Calculated properties

aqueous cleavage of the Si-Si bond of SiH2(OH)-SiH2CH3 (a cluster model of carbon-doped silicon) by OH⁻, 3 additional explicit H₂O, etchant at 1 mol L⁻¹, associative reaction path; ωB97M-V/C-PCM//B3LYP-D4 (remark: this method missed its lab check); overall free-energy barrier ΔG‡ (25 °C, largest climb from the reactants or any earlier minimum) 48.7 kJ mol⁻¹; log10 of the Eyring rate constant per bond (s⁻¹) at 25 °C and 1 M etchant 4.3
cleavage of the Si–C bond in SiF3-CH3, a molecular model of low-k organosilicate glass, by the F⁻ ion in water, 1 further explicit water, etchant at 1 mol/L, associative path; LC-ωPBE-D3(BJ)/SMD//B3LYP-D4 (remark: this method missed its lab check; with so few waters the separated reactants lie too high, so the etchant seems too reactive); overall free-energy barrier ΔG‡ (25 °C, largest climb from the reactants or any earlier minimum) 129.5 kJ mol⁻¹; log10 of the Eyring rate constant per bond (s⁻¹) at 25 °C and 1 M etchant -9.9
the aqueous cleavage of the Si-O bond of SiH3-OSiH3 (a cluster model of hydrogen silsesquioxane) by F⁻, 3 further explicit waters, etchant at 1 mol/L, associative path; DLPNO-CCSD(T)/CBS//B3LYP-D4 plus ωB97M-V/SMD solvation (remark: this method missed its lab check; rough, as its top isn't a saddle); overall free-energy barrier ΔG‡ (25 °C, largest climb from the reactants or any earlier minimum) 69.0 kJ mol⁻¹; log10 of the Eyring rate constant per bond (s⁻¹) at 25 °C and 1 M etchant 0.7
Si nitride Si-N bond cleavage by OH⁻ (Si(OH)3-NHSiH3 cluster, aqueous phase), 1 M etchant, 3 more waters treated explicitly, associative channel, distinct from the lowest-lying path found; DLPNO-CCSD(T)/CBS//B3LYP-D4 plus ωB97M-V/SMD solvation (remark: this method missed its lab check; ωB97M-V's Si-N barriers are far below those from measured etch rates); overall free-energy barrier ΔG‡ (25 °C, largest climb from the reactants or any earlier minimum) 63.5 kJ mol⁻¹
aqueous cleavage of the Sn-O bond of Sn(CH3)(OH)2-OSn(OH)2CH3 (a cluster model of a tin-oxo resist) by HF with H3O⁺, 3 additional explicit water molecules, 1 M preassociated etchant, incoming ligand binds to the metal first; LC-ωPBE-D3(BJ)/SMD//B3LYP-D4 (remark: this method missed its lab check; the metal has fewer neighbors than in many solids, so may react far more easily than its film; the metal may hold too few waters; ωB97M-V's barriers on metals are below measured ones; forms with a further bridge, which can be much lower, were left out); overall free-energy barrier ΔG‡ (25 °C, largest climb from the reactants or any earlier minimum) 43.8 kJ mol⁻¹; log₁₀(k_TST/s⁻¹) per bond (25 °C, [preassociated etchant] = 1 M) 5.1
aqueous-phase B–O bond scission by H2O in the B(OH)F–OSi(OH)3 cluster model of borosilicate glass, +3 explicit H2O, pure H2O, associative; ωB97M-V/C-PCM//B3LYP-D4 (remark: this method missed its lab check); overall free-energy barrier ΔG‡ (25 °C, largest climb from the reactants or any earlier minimum) 30.1 kJ mol⁻¹; log10(k_Eyring/s⁻¹) per bond at 25 °C in pure water 7.5
the aqueous oxidation of the Si-Si bond of Si(OH)3-SiH3 (a cluster model of silicon) by H2O2 with F⁻, 3 further explicit waters, etchant at 1 mol/L, its parts already together, multistep oxidation; ωB97M-V/C-PCM//B3LYP-D4 (remark: this method missed its lab check); overall free-energy barrier ΔG‡ (25 °C, largest climb from the reactants or any earlier minimum) 70.9 kJ mol⁻¹; log₁₀(k_TST/s⁻¹) per bond (25 °C, [preassociated etchant] = 1 M) 0.4
aqueous Si(OH)2F-OSiH3 + HCl reaction (Si–O cleavage, SiO2 cluster model), 3 further explicit waters, etchant at 1 mol/L, its parts already together, a second alternative to the lowest path found, associative path; PBE0-D3(BJ)/SMD//B3LYP-D4 (remark: this method missed its lab check); overall free-energy barrier ΔG‡ (25 °C, largest climb from the reactants or any earlier minimum) 91.8 kJ mol⁻¹